Within SevenNet-l3i5 (machine-learned potential), ZnCuAuAg in Pmmm is found to have a GH of 19.33 GPa, a Young's modulus (Voigt–Reuss–Hill average) of 54.90 GPa, a ν_VRH of 0.420, a polycrystalline longitudinal elastic wave velocity vl of 3.483 km s⁻¹, a S-wave velocity of the polycrystalline material of 1.293 km s⁻¹ and a Debye temperature derived from elastic moduli of 175.0 K. PtV5 in Cmmm was studied in SevenNet-0 (machine-learned potential), where its GH equals 41.65 GPa, its Young's modulus (Voigt–Reuss–Hill average) equals 117.7 GPa, its ν_VRH equals 0.412, its polycrystalline longitudinal elastic wave velocity vl equals 5.571 km s⁻¹, its S-wave velocity of the polycrystalline material equals 2.151 km s⁻¹ and its Debye temperature derived from elastic moduli equals 302.5 K. Within PET-MAD-S 1.6 (machine-learned potential), Ga2Al2PBi3 in P3m1 is found to have a GH of 27.25 GPa, a Young's modulus (Voigt–Reuss–Hill average) of 69.07 GPa, an elastic stiffness constant C11 of 86.84 GPa, an elastic stiffness constant C12 of 34.47 GPa, an elastic stiffness constant C13 of 24.49 GPa and an elastic stiffness constant C33 of 105.0 GPa. Within PET-OMat-S (machine-learned potential), Ir7In in Fm-3m is found to have a GH of 157.2 GPa, a Young's modulus (Voigt–Reuss–Hill average) of 399.4 GPa, an elastic stiffness constant C11 of 440.6 GPa, an elastic stiffness constant C12 of 214.5 GPa, an elastic stiffness constant C44 of 196.1 GPa and a ν_VRH of 0.270. CdRbP in P63/mmc was studied in DFT (PBEsol), where its GH equals 20.93 GPa, its Young's modulus (Voigt–Reuss–Hill average) equals 51.71 GPa, its elastic stiffness constant C11 equals 92.88 GPa, its elastic stiffness constant C12 equals 34.51 GPa and its elastic stiffness constant C13 equals 9.98 GPa. AgScF4 in P4/mmm was studied in DFT (PBEsol), where its GH equals 33.93 GPa, its Young's modulus (Voigt–Reuss–Hill average) equals 91.46 GPa, its elastic stiffness constant C11 equals 161.2 GPa, its elastic stiffness constant C12 equals 97.05 GPa and its elastic stiffness constant C13 equals 55.29 GPa. Within DFT (PBEsol), KGaO2 in P-3m1 is found to have a GH of 58.51 GPa, a Young's modulus (Voigt–Reuss–Hill average) of 150.2 GPa, an elastic stiffness constant C11 of 233.6 GPa, an elastic stiffness constant C12 of 84.70 GPa and an elastic stiffness constant C13 of 31.45 GPa. Within hybrid DFT (HSE06), ZnPt2Sc3 in P4/mmm is found to have a GH of 56.07 GPa, a Young's modulus (Voigt–Reuss–Hill average) of 144.4 GPa, an elastic stiffness constant C11 of 180.6 GPa, an elastic stiffness constant C12 of 96.23 GPa, an elastic stiffness constant C13 of 74.85 GPa and an elastic stiffness constant C33 of 170.0 GPa. BaBe2P2 in P-3m1 was studied in PET-OMat-S (machine-learned potential), where its GH equals 44.81 GPa, its Young's modulus (Voigt–Reuss–Hill average) equals 109.1 GPa, its elastic stiffness constant C11 equals 120.5 GPa, its elastic stiffness constant C12 equals 16.90 GPa, its elastic stiffness constant C13 equals 37.37 GPa and its elastic stiffness constant C33 equals 170.1 GPa. Within PET-OMAD-S (machine-learned potential), VNbTiN3 in Cm is found to have a GH of 201.7 GPa, a Young's modulus (Voigt–Reuss–Hill average) of 489.5 GPa, a ν_VRH of 0.214, a polycrystalline longitudinal elastic wave velocity vl of 9.028 km s⁻¹, a S-wave velocity of the polycrystalline material of 5.447 km s⁻¹ and a Debye temperature derived from elastic moduli of 846.1 K. AuAgLa2O6 in Pm was studied in MACE-MPA-0 (machine-learned potential), where its GH equals 41.65 GPa, its Young's modulus (Voigt–Reuss–Hill average) equals 110.0 GPa, its ω_max(Γ) of the simulation cell equals 598.0 1/cm, its ν_VRH equals 0.321, its polycrystalline longitudinal elastic wave velocity vl equals 4.646 km s⁻¹ and its S-wave velocity of the polycrystalline material equals 2.388 km s⁻¹. CuAl3P2Se2 in P-4m2 was studied in PET-OMAD-S (machine-learned potential), where its GH equals 35.16 GPa, its Young's modulus (Voigt–Reuss–Hill average) equals 91.51 GPa, its elastic stiffness constant C11 equals 133.1 GPa, its elastic stiffness constant C12 equals 37.42 GPa, its elastic stiffness constant C13 equals 60.98 GPa and its elastic stiffness constant C33 equals 105.8 GPa.